Q: What does r2SCAN+rVV10 give for Pd4Au3Ga [I4/mmm]?
A: The volume is 15.5 Å³/atom.

Q: What does DFT-HSE06 give for pyrite-type PtP2?
A: The computed band gap is 1.69 eV.

Task: estimate the DFT-HSE06 result for Al3O3(PO4) [R3m].
Answer: computed least direct gap 7.50 eV, density 3.34 g/cm³ and energy above competing phases 35 meV/atom

Task: estimate the DFT-r2SCAN result for SrP3 [C2/m, No. 12].
Answer: formation energy -0.78 eV/atom

Task: estimate the DFT-r2SCAN result for a (211)-oriented B2 SrCd surface.
Answer: surface energy 0.63 J/m2

Q: What does r2SCAN, with independent particles give for PuPd8 [I4/mmm, No. 139]?
A: The film's extinction coefficient k at 193 nm is 1.80, the film's refractive index n at 193 nm is 1.09 and the thickness for an optical density of 3 at 193 nm is 62 nm.

Task: estimate the DFT-r2SCAN result for K2MgTe2 [Ibam, No. 72].
Answer: lattice thermal conductivity in its best direction at 300 K by the Boltzmann equation in r2SCAN 1.15 W/(m K)

Task: estimate the rev-vdW-DF2 result for Sb2OSe2 [P4/nmm, No. 129].
Answer: formation energy -0.57 eV/atom

Q: What does r2SCAN+U give for Li4Co3Sn3Nb2O16 [Cm, No. 8]?
A: The shear modulus is 63 GPa and the Young's modulus is 164 GPa.

Q: What does r2SCAN+rVV10 give for the (10-10) surface of Ba3IrN3 [P63/m]?
A: The work function is 2.29 eV.

Task: estimate the B3LYP result for Ruddlesden-Popper Ba2PbO4 [I4/mmm, No. 139].
Answer: net magnetic moment 0.00 μB/atom

Task: estimate the r2SCANh result for SrZn2O3 [Immm, No. 71].
Answer: computed band gap 2.77 eV